First-principles data

According to r2SCAN on HSE06 geometries, the Sc-Sc pair (Sc_{Zr}–Sc_{Zr}) in baddeleyite (zirconia) (charge -1, spin 1/2, about C1 symmetry, nucleus: O with 2 Zr at 2.02 to 2.05 Å and 1 Sc at 2.15 Å, 2.76 Å from the atom with the most spin) (remark: this charge is never the stable one) has a ¹⁷O quadrupole coupling constant of 0.85 MHz and a net unpaired spin inside the atomic Voronoi polyhedron of 0.033 electrons. At the r2SCAN on HSE06 geometries level, the Zn-N pair (Zn_{Al}–N_{O}) in α-alumina (R-3c) (charge 0, spin 1, about C1 symmetry, nucleus: O with 4 Al at 1.86 to 1.99 Å, 2.61 Å from the atom with the most spin) shows a ¹⁷O quadrupole coupling constant of 1.88 MHz and a net unpaired spin inside the atomic Voronoi polyhedron of 0.051 electrons. At the r2SCAN on HSE06 geometries level, Y on Hf's site next to Zr on Hf's site in monoclinic HfO2 (P21/c) (charge +1, spin 1, about C1 symmetry, nucleus: O with 2 Hf at 2.15 to 2.17 Å and 1 Y at 2.37 Å, with the most spin) shows a ¹⁷O quadrupole coupling constant of -12.0 MHz and a net unpaired spin inside the atomic Voronoi polyhedron of 0.684 electrons. According to r2SCAN on HSE06 geometries, Ti on Ga's site next to interstitial H in beta-Ga2O3 (C2/m) (charge +1, spin 1/2, on the Ga site with 6 O at a mean 2.00 Å, about C1 symmetry, nucleus: O with 2 Ga at 1.83 to 1.93 Å and 1 Ti at 1.99 Å, 1.99 Å from the atom with the most spin) has a ¹⁷O quadrupole coupling constant of -3.73 MHz and a net unpaired spin inside the atomic Voronoi polyhedron of 0.021 electrons. At the r2SCAN on HSE06 geometries level, a Ti-for-Hf substitution in hafnon (hafnium silicate) (charge -1, spin 1/2, about D2d symmetry, nucleus: O with 1 Si at 1.61 Å, 1 Hf at 2.08 Å and 1 Ti at 2.27 Å, 2.27 Å from the atom with the most spin, mean of 4 alike) shows a ¹⁷O quadrupole coupling constant of -2.69 MHz and a net unpaired spin inside the atomic Voronoi polyhedron of -0.003 electrons. According to r2SCAN on HSE06 geometries, the H-Y pair (H_{i}–Y_{Hf}) in ordered Hf0.5Zr0.5O2 (Pc) (polar orthorhombic phase, Hf and Zr in alternate (001) planes, charge +1, spin 1/2, about C1 symmetry, nucleus: O with 2 Zr at 2.08 to 2.15 Å, 1 Hf at 2.17 Å and 1 Y at 3.06 Å, 2.74 Å from the atom with the most spin) has a ¹⁷O quadrupole coupling constant of 0.75 MHz and a net unpaired spin inside the atomic Voronoi polyhedron of 0.060 electrons. At the r2SCAN on HSE06 geometries level, the vacancy-Na pair (V_{Mg}–Na_{Mg}) in rock-salt magnesium oxide (charge 0, spin 3/2, about Cs symmetry, nucleus: O with 5 Mg at 2.04 to 2.08 Å, 3.05 Å from the atom with the most spin, mean of 2 alike) shows a ¹⁷O quadrupole coupling constant of -1.40 MHz and a net unpaired spin inside the atomic Voronoi polyhedron of 0.160 electrons.